PBEsol run on Sr2ZrTiO6 in No. 87, +0.5% uniaxial strain parallel to [001] finished: volume = 12.7 Å³ per atom
PBEsol run on PbSn4S5 in No. 139 finished: volume = 24.0 Å³ per atom